crystal & symmetry & functional & remark & energy of mixing from Ca3GaO and Ba3GaO in the Pm-3m structure [meV/atom] \\
\hline
BaCa$_{5}$Ga$_{2}$O$_{2}$ & I4/mmm & AM05 & doubtful: the cell and its end members may not have kept one structure & 26.87 \\
Ba$_{2}$CaGaO & P4/mmm & PBEsol & doubtful: the cell and its end members may not have kept one structure & 12.84 \\